| compound | space group | case | theory | remark | result |
|---|---|---|---|---|---|
| amorphous HfO2 with 6.7 F atoms/nm² | - | Si atom (bonded to 3 C and Cl) of intact adsorbed SiMe3Cl, 0.84 nm⁻² coverage | r²SCAN+rVV10 | one small patch, and a learned potential made the glass; the surface is metastable, as it has a lower form | minimum Si–C bond length 1.84 Å; largest bonded Si–C distance 1.86 Å; Si–Cl bond length 2.14 Å; height h above the top non-H atom of the adsorbate-free slab 0.2 Å |
| CH3CH(CH3)N* → CH3C(CH3)N* + H* on Al/Cu-terminated θ-CuAl2(101) | - | - | harmonic transition-state theory on optB88-vdW//rev-vdW-DF2 | the same calculation in rev-vdW-DF2 missed its lab check on barriers | log10 of the rate constant of the forward reaction in s⁻¹ at 200 °C -0.1; log10 of the rate constant of the forward reaction in s⁻¹ at 300 °C 2.2; log10 of the rate constant of the forward reaction in s⁻¹ at 400 °C 3.8; log10 of the reverse rate constant in s⁻¹ at 300 °C, per site at unit coverages 4.8 |
| dissociation of adsorbed SiH3Cl into SiH2Cl* and H* on Si-terminated WSi2(112) (tetragonal phase) bearing 4.0 N(CH3)2 per nm² | - | surface cell area 1.24 nm² | rev-vdW-DF2 | this method missed its lab check on clean surfaces' barriers; the clean surface's value is doubtful; it binds differently on the clean surface | coverage-induced shift of the transition-state energy from its clean-surface value, both relative to the gas phase 0.45 eV |
| monoclinic ZrO2 | P21/c | Ga on Zr's site next to Si on Zr's site, charge -1, atom: O with 1 Si at 1.66 Å, 1 Ga at 2.03 Å and 1 Zr at 2.15 Å, 1.7 Å from the defect | r²SCAN | - | QTAIM atomic charge of O in the ground state -1.48 e; defect-induced change in the Bader charge on oxygen -0.18 e |
| Ge(111) capped by a monolayer of H, one on each topmost Ge | - | etch step (*Ge)3GeI + I2(g) → (*Ge)2GeI2 + *GeI (I2 breaking the Ge-Ge back bond), 1.25 nm² surface cell | r²SCAN+rVV10 | this method missed its lab check on barriers; a ligand bridges two atoms, which the equation doesn't show; a lower path may exist; other bonds change too | transition-state energy relative to the final state, ETS − EFS 0.18 eV |
| nickel at the Σ3 (111)[1-10] symmetric tilt grain boundary in fcc rhodium | - | area per solute atom of 0.75 nm² | PBEsol | only its sign in r2SCAN was checked against measurements | free-surface minus interface segregation energy per solute atom (Rice-Wang, negative = embrittling), with the most stable site on either fracture surface -0.04 eV |
| oxygen vacancy with an added hydrogen atom near the interface of amorphous HfO2 deposited on monolayer MoS2 | - | distance from interface 1 into the amorphous HfO2: 1.1 Å | HSE06+D3(BJ) | one site in one model; its depth differs with its charge | total spin magnetization in charge state -3 0.00 μB; length of the shortest bond formed by the H atom, with Mo, charge state -3 1.890 Å; IAO-based partial atomic charge on H at total charge -3 -0.15 e |
| V_O with added H near the a-HfO2/a-Al2O3 interface | - | distance from interface 1 into the amorphous HfO2: 5.5 Å | HSE06 | one site in one model; the passivant doesn't stay bonded at the defect; its depth differs with its charge; this method missed its lab check | Fermi-contact term A_iso for Hf-177, atom of highest spin density, q = +2 103.9 MHz |
| a single Hf adatom at a B step (with a triangular microfacet) of Al(111) | - | - | transition-state theory on PBEsol with r²SCAN+rVV10's prefactor | the same calculation in r2SCAN+rVV10 missed its lab check on barriers; the adatom is metastable, as it's lower once it enters or rearranges the surface | hopping rate per path for step descent at 25 °C 1.6e-05 s⁻¹; hopping rate per path for step descent at 100 °C 0.043 s⁻¹; hopping rate per path for step descent at 250 °C 340 s⁻¹; hopping rate per path for step descent at 400 °C 49000 s⁻¹ |
| TiC | No. 225 | one He atom captured by the Ti monovacancy, He adjacent to 5 Ti and 14 C, with off-site displacement of host C | r²SCAN+rVV10 on rescaled r²SCAN geometries | not checked against measurements; the lone vacancy reconstructs, with host C displaced off the lattice sites | binding energy of interstitial helium to the vacancy excluding ZPE (positive for attraction) 3.37 eV; He–vacancy binding energy (relative to interstitial He, positive for attraction, with r2SCAN ZPE correction) 3.40 eV |
| low-density amorphous InGaZnO4 (5.24 g/cm³) | - | In atom (bonded to 5 O; 3.95 Å from the defect) at an O vacancy holding one H (charge -1; as H on metal; the missing O was bonded to 2 In and 1 Zn; nearest metals In at 1.5 Å, In at 1.8 Å, Zn at 2.1 Å, Ga at 3.3 Å and Zn at 3.5 Å) | HSE06 on r²SCAN geometries | such values missed their lab check, which had only other elements; a learned potential made the glass; it may ionize in a larger cell; metals trap two of the electrons, and in HSE06 such forms are almost never as stable as charge +1 | ¹¹⁵In nuclear quadrupole coupling constant (C_Q) -350 MHz |
| amorphous InZnO_x (In/Zn = 1/1) | - | O atom (bonded to 1 In and 2 Zn; 1.98 Å from the defect) at interstitial H (charge -1; as a hydroxyl; nearest metals Zn at 2.5 Å, In at 2.6 Å, In at 2.8 Å, Zn at 2.8 Å and In at 3.5 Å) | r²SCAN | not checked against measurements; a learned potential made the glass; it may ionize in a larger cell; metals trap two of the electrons, and in HSE06 such forms are almost never as stable as charge +1; includes a lasting rearrangement of the glass; without the cell's charged background, about 0.2 eV higher per unit of positive charge; with the core hole its sign may differ | initial-state O 1s core-level binding energy shift relative to the O average in the defect-free film -0.09 eV; defect-induced initial-state shift in the O 1s binding energy of the same atom 0.56 eV |
| Q³ α-cristobalite SiO2(101) surface (4.9 SiOH nm⁻²) | - | band of the antisymmetric Mo-Cl stretch of Cl bonded to Mo (the lower in wavenumber of 2 such; one mode per cell) at the reacting site after the step O-MoCl4* + SiH4 → O-MoHCl3* + SiH3Cl (earlier: MoCl5 binds at O-H and loses Cl as HCl), cell area 1.6 nm² | r²SCAN+rVV10 | noisy force constants; the product may have lower forms | Cartesian interatomic force constant along the bond 11.7 eV/Å² |
| a 3-atom Re cluster on bare β-Mo2N(001) | - | lowest form found, unreacted with the surface | PBEsol | the same calculation in r2SCAN+rVV10 missed its lab check; rests on an intact structure that is metastable against reacting with the surface | energy released per atom when isolated adatoms aggregate into the cluster (positive if exothermic) 0.66 eV; E_(N−1) + E1 − EN (adsorbed clusters and isolated adatom) 1.43 eV; formation energy per atom with respect to bulk metal 2.10 eV; per-atom atomization energy of the supported cluster, to free atoms and the bare surface 6.69 eV |
| the reaction CH2C(C)O* → CHC(C)O* + H* on Al/Ru-terminated RuAl(110) | - | - | harmonic transition-state theory on r²SCAN+rVV10//rev-vdW-DF2 | the same calculation in rev-vdW-DF2 missed its lab check on barriers; the slab's lower magnetic state isn't used | log10 of the rate constant of the forward reaction in s⁻¹ at 200 °C 2.8; log10 of the rate constant of the forward reaction in s⁻¹ at 300 °C 4.6; log10 of the rate constant of the forward reaction in s⁻¹ at 400 °C 5.8; log10 of the reverse rate constant in s⁻¹ at 300 °C, per site at unit coverages 4.9 |
| penetration of atomic phosphorus into the silicon-terminated (10-12) surface of TaSi2 | - | P at 1.0 at./nm², from its strongest binding site on the surface to its strongest within 2.15 Å below it | rev-vdW-DF2 + harmonic transition-state theory | not checked against measurements; rough, as the saddle is mainly a motion of other atoms | log₁₀ k (T = 200 °C, k in s⁻¹) -33.0; log₁₀ k (T = 300 °C, k in s⁻¹) -25.0; log₁₀ k (T = 400 °C, k in s⁻¹) -19.4 |
| shorted capacitor of tetragonal (P42/nmc) ZrO2 (100) between O-ended IrO2(100) electrodes | - | 8 cation planes thick, clamped to the polar phase's lattice, pseudocubic indices, fourfold axis in the plane along the polar phase's long axis, rutile IrO2 strained to fit the film, single domain, planes counted from an interface, mean of both sides | r²SCAN+rVV10 | not checked against measurements | N(EF) in cation plane 1 0.033 per eV per cation; N(EF) in cation plane 2 0.0022 per eV per cation; N(EF) in cation plane 3 0.00018 per eV per cation; N(EF) in cation plane 4 1.6e-05 per eV per cation |
| A-type La2O3 | - | V_La–N_O, charge -3, spin 1/2, on the O site with 6 La at a mean 2.73 Å, about C1 symmetry, nucleus: O with 3 La at 2.28 to 2.31 Å, 3.44 Å from the atom with the most spin, mean of 2 alike | HSE06 | the sign means little, as η is near 1 | ¹⁷O quadrupole coupling constant 0.96 MHz; quadrupole asymmetry parameter 0.90 |
| PtSi | No. 62 | structure type MnP, lattice parameters b < a < c, [100] tensile test under uniaxial stress conditions | PBEsol | in r2SCAN the structure is unstable, or nearly so, even before it's strained | true tensile stress at 13.8% strain 11.8 GPa; true tensile stress at 15% strain 12.1 GPa; true tensile stress at 17.5% strain 12.5 GPa; true tensile stress at 18.8% strain 12.3 GPa; true tensile stress at 20% strain 11.9 GPa |
| amorphous Ga-Zn oxide (Ga:Zn = 2:1) | - | Ga atom (neighbours O at 1.83, 1.86 and 1.87 Å; H at 1.57 Å; nearest metal Ga at 2.98 Å; 1.57 Å from the defect) at an O vacancy holding one H (charge -1; as H on metal; the missing O was bonded to 2 Ga and 1 Zn; nearest metals Ga at 1.7 Å, Zn at 2.0 Å, Ga at 2.5 Å, Zn at 3.0 Å and Ga at 3.1 Å) | r²SCAN ΔSCF | not checked against measurements; a learned potential made the glass; metals trap two of the electrons; without the cell's charged background, about 0.2 eV higher per unit of positive charge | ΔEB(Ga 2p) with respect to the pristine-film Ga average -0.09 eV |
| InAl3As4 | No. 215 | Sc_Al defect, alloy with ordered site occupancies | DD-RSH-CAM | - | only stable charge state 0.00 e |
| CH3CH* → CH3* + CH* on the Sc/Si-terminated ScSi(010) surface (lattice parameters c < a < b) | - | - | RPBE//rev-vdW-DF2 | not checked against measurements | reaction energy E_rxn, non-interacting separate adsorbates -0.44 eV |
| N(CH3)2 on the Al-precovered (11.9 atoms nm⁻²), Al/Rh-terminated RhAl(110) surface | - | surface cell area 1.01 nm² | rev-vdW-DF2 | - | shortest N–Al bond length between adsorbate and surface 2.01 Å; intra-adsorbate C–H bond length 1.10 Å; intra-adsorbate C–N bond length 1.48 Å |
| amorphous InZnO_x (In/Zn = 5/1) | - | O atom (of a hydroxyl; neighbours Zn at 2.01 Å (which has 4 O), In at 2.17 Å (5 O); H at 0.968 Å; 0.97 Å from the defect) at interstitial H (charge +1; as a hydroxyl; nearest metals Zn at 2.4 Å, In at 2.7 Å, In at 2.8 Å, In at 3.0 Å and In at 3.5 Å) | r²SCAN ΔSCF | a learned potential made the glass; without the cell's charged background, about 0.2 eV higher per unit of positive charge | ΔEB(O 1s) with respect to the pristine-film O average 1.24 eV |